Calculated properties

We ran r2SCAN+D3(BJ)-ATM on ordered In0.25Al0.75P0.25As0.75 (space group Pmm2) ([010] axis strained uniaxially by -3%) and found that its static dielectric constant κ is 11.

We ran DFT-LDA on Cd2ZnS2Te (space group Imm2) and found that its E_f is -0.6 eV atom⁻¹.

When scandium(III) sulfide (space group C2/m) is calculated with r2SCAN+D3(BJ), the mean atomic volume is 21 A^3/atom.

When BaY3Pd (space group Pm-3m) is calculated with DFT-LDA, the mean atomic volume is 33 A^3/atom.

When ordered Ba2Zn0.5Cd0.5As2 (space group Cm) is calculated with GGA-PBEsol, the crystal density is 5.575 g/cm³, the mean nearest-neighbour distance is 2.882 Å, the lattice constant a is 17.00 Å, the b lattice parameter is 4.494 Å, the cell parameter along the c axis is 8.007 Å and the lattice angle β of the conventional cell is 91.44 deg.

We ran PBEsol+D3 on LiSr2NSe (space group P4/mmm) and found that its softest optical mode frequency at q = 0 (negative if unstable) is 51.72 1/cm.

We ran r²SCAN on Mg3HgS4 (space group P-43m) and found that its E_f is -1.3 eV atom⁻¹.

We ran B3LYP+SOC on Mg2As2S4BrCl (space group Cm) and found that its calculated minimum direct energy gap is 2.467 eV.

When vanadium diselenide (space group R3m) (at 1 gigapascals) is calculated with r2SCAN+D3(BJ), the mean atomic volume is 20 A^3/atom.

We ran r²SCAN on BaScGaTe4 (space group P-42m) and found that its softest optical mode frequency at q = 0 (negative if unstable) is 28.74 1/cm, its mean clamped-ion dielectric constant is 6.618, its direction-averaged n(0) is 2.572 and its birefringence Δn (n_e − n_o) is 0.291.

When CuZnGa (space group P-62m) (on the lattice of IrZnGa) is calculated with HSE (remark: doubtful), the electronic density of states near the Fermi level (within about 0.2 eV) is 0.203 states/eV per atom.

When TaTiGeSi3 (space group C2) is calculated with optB88-vdW, the electronic density of states near the Fermi level (within about 0.2 eV) is 0.272 states/eV per atom.